When the reaction OH* → H* + O* on Rh(111) precovered with 9.9 O per nm² (1.01 nm² cell) is calculated with rev-vdW-DF2 (remark: this method missed its lab check on clean surfaces' barriers; the layer rearranges into a higher form than its reference, and a lower one may exist; the search may have missed a lower arrangement of the layer; the products may have a lower form, or attract), the E$_a$ of the reverse step, with the products adsorbed apart as the reference is 0.61 eV. We ran ωB97M-V/SMD//B3LYP-D4 on the 1st TS for Si-O cleavage with HF$_2$⁻(aq) as the etching species and the Si(OSiH$_3$)(OH)$_2$-OSiH$_3$ cluster standing in for SiO$_2$ (3 further explicit waters, etchant at 1 mol/L, associative path; at this point: Si-F forms and H transfer) and found that its Si(central)–O(leaving) Wiberg index is 0.63, its intrinsic atomic orbital partial charge on the central silicon atom is 1.90 e, its q$_{IAO}$(leaving O) is -1.04 e and its Si-F WBO (bond being formed) is 0.22. When the reaction SiHCl3(g) → SiHCl2* + Cl* (dissociative adsorption) at the two atoms of one dimer (bare Si and bare Si) on H-covered silicon (001) surface with 2×1 periodicity, apart from the reaction site, containing one Sb atom in the nearest like top-layer site not bonded to the reaction site (Sb not H-terminated, 2.36 nm² slab cell) is calculated with HSE06-D3(BJ)//r2SCAN+rVV10 (remark: not checked against measurements), the adsorption energy prior to reaction, negative for binding is -0.55 eV and the overall reaction energy, from the separated reactants to the product is -2.65 eV. When the reaction Si-N + HF → Si-F + H-N of one molecule with one Si-N bond in amorphous silicon nitride with excess silicon and 13 at.% incorporated H (SiN:H, simulated as Si$_{52}$N$_{56}$H$_{16}$) (one site selected as typical, initial bond length 1.75 Å, attacked Si linked to 1 H and 3 N, leaving-group N to 3 Si at 108° and 125° to the bond being broken) is calculated with r2SCAN on r2SCAN+rVV10 geometries (remark: not checked against measurements; the glass is a bond-switching model), the reactant complex energy with respect to the isolated molecule and the empty glass is -0.37 eV. When the reaction Hf(MeCp)2Me(OMe) → C14H19HfO* + H* (by C-H scission; Hf(MeCp)2Me(OMe) = methoxo(methyl)bis(methylcyclopentadienyl)hafnium) at a full inhibitor layer of 3-hexyne (bound by hexyne → C6H9* + ½ H2; 3.2 per nm²), less one molecule per cell, on bare Ru(0001) (1.57 nm² cell) is calculated with rev-vdW-DF2//r2SCAN+rVV10 (remark: not checked against measurements), the E$_{TS}$ relative to the separated reactants is 0.50 eV, the activation barrier relative to the adsorbed state is 1.02 eV, the E$_{TS}$(inhibited) − E$_{TS}$(uninhibited), each at its best site is 2.23 eV and the reaction energy with the products still adsorbed, referenced to the separated reactants is -0.07 eV. When the reaction SiH3(g) + Cl* → SiH3Cl(g) (abstraction by a radical) at a surface Si atom that is rebonded to a step on Cl-covered Si(001)-2×1 with rebonded SB steps (4.73 nm² cell) is calculated with HSE06-D3(BJ)//r2SCAN+rVV10 with a CCSD(T) cluster correction (remark: r2SCAN+rVV10 missed its lab check on barriers; a barrierless path may exist), the max(E$_j$ − E$_i$) over all states i and later states j of the reaction path, including the desorbed state is 0.41 eV. When an O atom (neighbours Ga at 1.86 Å (which has 4 O), Zn at 1.95 Å (4 O), In at 2.11 Å (5 O)) in low-density amorphous InGaZnO$_4$ (5.24 g/cm³) (melt-quench model no. 1, without defects) is calculated with HSE06 ΔSCF on r2SCAN geometries (remark: not checked against measurements; a learned potential made the glass), the O 1s binding energy relative to the average for oxygen in the defect-free film is -0.17 eV. We ran DFT (r2SCAN) on the complex formed by an interstitial O atom and B incorporated on the C sublattice in 4H-SiC (4H polytype, charge +1, Cs symmetry, local vibrational mode: the 3rd highest of 4, mainly a stretch of Si-O, in a phonon gap) (remark: its lab check passed, but had no case like this) and found that its harmonic vibrational frequency is 679 cm-1, its harmonic LVM frequency with the defect's ¹⁶O replaced by ¹⁸O is 674 cm-1, its ω$_{harm}$ (defect B: ¹¹B → ¹⁰B) is 680 cm-1 and its harmonic wavenumber (¹³C in place of ¹²C at a nearby C) is 671 cm-1.